Simulation summary

Within DFT (PBEsol), a (110)-oriented surface of iron aluminum silicide Fe2AlSi (P4/mmm) (d_slab = 15.7 Å) is found to have a magnetization M of 0.25 μB per atom.
Within HSE03, a (110)-oriented surface of calcium cadmium antimonide Ca2CdSb2 (Pnma) (d_slab = 7.7 Å) is found to have an ionization potential (IP) of 4.13 eV.
A neutral Se vacancy (site 1 of 2) in Pt2S2SeTe (P3m1) (36-atom cell) was studied in HSE06+D3(BJ), where its electronic DOS in a window of about ±0.4 eV centered on the Fermi energy equals 0.176 states/eV per atom.
Within r2SCAN meta-GGA, Ba_La in La2Pd4ZnAl3 intermetallic (C222) (1-in-8 replacement) is found to have an electronic DOS in a window of about ±0.4 eV centered on the Fermi energy of 0.634 states/eV per atom.
Within DFT-LDA, Rh_Al in 3R-CuAlO2 (1-in-7 replacement) (remark: doubtful: it includes the strain energy of another functional's geometry) is found to have a ΔE_sub of 6.03 eV.
Within DFT-LDA, Cu3 Ge2 Sc3 Si1(10-10) (P-62m) (d_slab = 5.6 Å) (remark: doubtful: it includes the strain energy of another functional's geometry) is found to have a γ_surf of 2.02 J/m².
A neutral Hf vacancy in HfTi6Sn4 (R-3m) (44-atom cell, from the pure elements) was studied in r2SCAN+SOC (remark: doubtful: it includes the strain energy of another functional's geometry), where its formation enthalpy equals 2.25 eV.
Within r2SCAN+rVV10, Pd_Co (next to 8 Co and 4 Fe) in FeCo2Ni2 intermetallic (I4mm) (1-in-18 replacement) (remark: doubtful: it includes the strain energy of another functional's geometry) is found to have a ΔE_sub of 0.27 eV.